Calculated properties

## a Si dangling bond (backed by three C) near the interface of Al2O3 on 4H-SiC(0001), 0.8 Å into the 4H-SiC from interface 1, the Si face, (0001), of 4H-SiC against Al2O3, total charge +1, reaction: Si-H + H in a bond of the channel → bare Si + H2
HSE06 results
remark: one path at one site in one model; an end point may not be fully relaxed; more than one step, with one saddle converged; this method missed its lab check
energy of the transition state relative to the neutral dangling bond alone, H2 in the gas and a hole at the valence edge of 4H-SiC: -1.26 eV

## a C dangling bond (backed by three Si) near the interface of SiO2 on the polar faces of 4H-SiC, 0.8 Å into the 4H-SiC from interface 2, the C face, (000-1), of 4H-SiC against SiO2, total charge +1, reaction: among the atoms of C-H + H in a bond of the channel, a step that breaks C-H and Si-H and forms C-H and C-Si
HSE06 results
remark: one path at one site in one model; a more direct path may be much lower; this method missed its lab check
energy of the transition state relative to the neutral dangling bond alone, H2 in the gas and a hole at the valence edge of 4H-SiC: -0.99 eV